DFT results

Calculations on Ge$_6$SiC (R3m) (under uniaxial strain of -0.5% in the [0001] direction) with DFT-HSE06 yield a density of states N(E) averaged over approximately E$_F$ ± 0.2 eV of 0.055 states/eV per atom, a strain-induced change in total energy of 0.302 meV per atom and a σ$_{uniaxial}$ (tensile > 0) of -0.981 GPa.
Calculations on W$_2$Cu (Fmmm) (in the unit cell of W$_2$Ag) with LDA (VWN) yield a density of states N(E) averaged over approximately E$_F$ ± 0.2 eV of 0.731 states/eV per atom and a mean Fermi velocity ⟨v$_F$⟩ of 4.638 10⁵ m/s.
Calculations on ZrTaSi (P4/nmm) with DFT-r2SCAN (remark: doubtful) yield a density of states N(E) averaged over approximately E$_F$ ± 0.2 eV of 0.361 states/eV per atom.
With AM05+SOC, we obtain for ZrNiCuAl (F-43m) a density of states N(E) averaged over approximately E$_F$ ± 0.2 eV of 0.449 states/eV per atom.